We ran r2SCAN+U on Cu3GeTa3O11 [#167] (temperature: 300) and found that its c-axis lattice thermal conductivity at 300 K from the Boltzmann transport equation with r2SCAN+U is 2.87 W/m·K.

We ran r2SCAN+rVV10 on the (012) face of SnBe2Cs4GeTe8 [#22] and found that its surface energy per unit area is 0.20 J/m^2.